r2SCAN meta-GGA gives RuLaGeN (No. 129) (remark: metallic, and in good metals electrons carry most of the heat) an electronic thermal conductivity by Wiedemann Franz at 300 K (PBEsol) of 16 W/(m K), a bulk over shear modulus of 2.49, a longitudinal sound speed of 5.31 km/s, a transverse sound speed of 2.72 km/s, a mean sound speed of 3.05 km/s, a Debye temperature of 350 K and a minimum lattice thermal conductivity of 0.89 W/(m K).
r2SCAN meta-GGA predicts that Cr2BaK2O8 (No. 166) has an elastic constant (C11) of 66.2 GPa, an elastic constant (C12) of 33.0 GPa, an elastic constant (C13) of 28.3 GPa, an elastic constant (C33) of 78.2 GPa, an elastic constant (C44) of 23.2 GPa and an elastic constant (C14) of -2.3 GPa.
r2SCAN meta-GGA predicts that W3B (No. 63) has a formation energy of -0.12 eV per atom.
r2SCAN meta-GGA gives PdPtGe2 (P-3m1) a mean Bader charge (Pd) of -0.30 e, a mean Bader charge (Pt) of -0.75 e and a mean Bader charge (Ge) of 0.53 e.
r2SCAN meta-GGA predicts that CrLi7N4 (No. 137) has a mean Bader basin volume (Li) of 3.0 Å³, a mean Bader basin volume (Cr) of 8.3 Å³ and a mean Bader basin volume (N) of 19.5 Å³.
r²SCAN+U+rVV10 gives Ag2FeI4 (I-42m) a field gradient Vzz (Ag) of -1.28 ×10²¹ V/m², a field gradient's asymmetry (Ag) of 0.00, a field gradient Vzz (Fe) of 20.5 ×10²¹ V/m², a field gradient's asymmetry (Fe) of 0.00, a field gradient Vzz (I) of -17.5 ×10²¹ V/m² and a field gradient's asymmetry (I) of 0.71.
r²SCAN+rVV10 predicts that PdCsS (No. 12) has an electrons per atom (filled shells, Cs 5p) of 6.0, a band centre from the Fermi level (filled shells, Cs 5p) of -9.35 eV, an electrons per atom (filled shells, Pd 4d) of 9.2, a band centre from the Fermi level (filled shells, Pd 4d) of -2.76 eV, an electrons per atom (filled shells, S 3p) of 4.8 and a band centre from the Fermi level (filled shells, S 3p) of -3.39 eV.
r²SCAN shifted to the HSE06 gap predicts that MgLa2N2Cl2 (No. 139) has a refractive index at 589 nm (across c) of 2.42 and a refractive index at 589 nm (along c) of 2.49.
r2SCAN meta-GGA predicts that Cr2Pd6Cu (Fmmm) has a resistivity times mean free path along worst axis of 17.7 ×10⁻¹⁶ Ω m².
r2SCAN meta-GGA predicts that Gd4Ca3O9 (No. 146) has a bulk modulus of 118 GPa.
r²SCAN+rVV10 predicts that MgCa3Te4 (No. 123) has a calculated band gap of 1.84 eV.
r²SCAN+rVV10 gives Er2TbRb3S6 (No. 12) a formation energy of -2.18 eV per atom.
r²SCAN+U+rVV10 predicts that MoCoTeO6 (No. 18) has an electrons per atom (filled shells, Te 5p) of 1.8, a band centre from the valence band top (filled shells, Te 5p) of -4.73 eV, an electrons per atom (filled shells, O 2p) of 4.9 and a band centre from the valence band top (filled shells, O 2p) of -3.27 eV.
r²SCAN+rVV10 gives AlY3S (No. 62) an electrons outside the atoms per formula unit of 0.05.
r2SCAN meta-GGA predicts that La2Cr2Si2N (C2/m) has a formation energy of -0.78 eV per atom.
r2SCAN meta-GGA gives CuCoLa4 (No. 11) a field gradient Vzz (Co) of 7.70 ×10²¹ V/m², a field gradient's asymmetry (Co) of 0.76, a quadrupole coupling size (Co) of 78.2 MHz, a highest NQR line (Co) of 15.7 MHz, a field gradient Vzz (Cu) of 4.55 ×10²¹ V/m² and a field gradient's asymmetry (Cu) of 0.34.